Simulation summary

ωB97M-V without VV10//ωB97X-D3(BJ) gives gaseous FeO2 (name: iron dioxide) (remark: not checked against measurements; a ground state's spin is unsure) an isotropic static electronic polarizability of 5.58 Å3.